Relaxed structures from a DFT study of the reaction HCOOH* → HCO* + OH* on Ru(0001) precovered with 5.9 Cl per nm²

They can include metastable forms and reference structures, such as a clean host or a free molecule. Learned potentials proposed many of the starting structures, and made any amorphous part.

A slab (Cl6Ru64), relaxed in rev-vdW-DF2 with the first 32 atoms held:
70
Lattice="10.8425 0 0 -5.4212 9.3898 0 0 0 22.5" pbc="T T F"
Ru 0 1.565 6
Ru 2.711 1.565 6
Ru 5.421 1.565 6
Ru 8.132 1.565 6
Ru -1.355 3.912 6
Ru 1.355 3.912 6
Ru 4.066 3.912 6
Ru 6.777 3.912 6
Ru -2.711 6.26 6
Ru 0 6.26 6
Ru 2.711 6.26 6
Ru 5.421 6.26 6
Ru -4.066 8.607 6
Ru -1.355 8.607 6
Ru 1.355 8.607 6
Ru 4.066 8.607 6
Ru 1.355 0.783 8.138
Ru 4.066 0.783 8.138
Ru 6.777 0.783 8.138
Ru 9.487 0.783 8.138
Ru 0 3.13 8.138
Ru 2.711 3.13 8.138
Ru 5.421 3.13 8.138
Ru 8.132 3.13 8.138
Ru -1.355 5.477 8.138
Ru 1.355 5.477 8.138
Ru 4.066 5.477 8.138
Ru 6.777 5.477 8.138
Ru -2.711 7.825 8.138
Ru 0 7.825 8.138
Ru 2.711 7.825 8.138
Ru 5.421 7.825 8.138
Ru 0.007 1.563 10.264
Ru 2.719 1.551 10.273
Ru 5.422 1.565 10.263
Ru 8.138 1.564 10.264
Ru -1.35 3.906 10.26
Ru 1.357 3.915 10.277
Ru 4.073 3.914 10.285
Ru 6.774 3.908 10.266
Ru 2.716 6.244 10.279
Ru -2.705 6.271 10.27
Ru 0.01 6.261 10.268
Ru 5.418 6.261 10.266
Ru -4.057 8.602 10.28
Ru -1.36 8.602 10.277
Ru 1.344 8.611 10.272
Ru 4.089 8.61 10.271
Ru 1.355 0.789 12.338
Ru 4.088 0.784 12.346
Ru 6.801 0.79 12.321
Ru 9.471 0.781 12.32
Ru 0.01 3.111 12.322
Ru 2.688 3.131 12.317
Ru 5.413 3.091 12.336
Ru 8.14 3.147 12.314
Ru -1.373 5.47 12.311
Ru 1.333 5.508 12.342
Ru 4.088 5.5 12.343
Ru 6.795 5.476 12.316
Ru -2.707 7.844 12.321
Ru -0.019 7.786 12.345
Ru 2.719 7.842 12.289
Ru 5.44 7.789 12.35
Cl 8.175 0.195 14.287
Cl 1.238 2.336 14.272
Cl 8.148 4.644 14.267
Cl 4.738 1.975 14.382
Cl 4.762 6.607 14.386
Cl 0.736 6.657 14.388
